Calculated properties

| compound | space group | case | theory | remark | CQ(⁷⁵As) [MHz] | integrated spin magnetization in the atom's Voronoi volume [electrons] |
|---|---|---|---|---|---|---|
| zinc-blende GaAs | F-43m | Sn on Ga's site next to a vacancy of Ga, charge -1, spin 1/2, about C1 symmetry, nucleus: As with 3 Ga at 2.42 to 2.45 Å, 3.65 Å from the atom with the most spin | PBEsol on HSE06 geometries | probably depends on the cell's size; sensitive to the k-mesh | -42.0 | 0.055 |